Simulation summary

H-covered Ge(110), neutral Sb atom on Ge's site, 1.36 nm² cell by rev-vdW-DF2//r2SCAN+rVV10 (remark: r2SCAN+rVV10 missed its lab check) → segregation energy from the sixth atomic layer to the top atomic layer, negative if favourable 0.07 eV, energy change on moving the atom from the sixth layer to the second layer 0.07 eV, segregation energy from the sixth atomic layer to the third atomic layer, negative if favourable 0.03 eV, energy of the atom in the fourth layer relative to the sixth layer 0.00 eV, segregation energy from the sixth atomic layer to the top atomic layer, with that site's H gone to the gas as ½ H2 (negative if favourable) -1.22 eV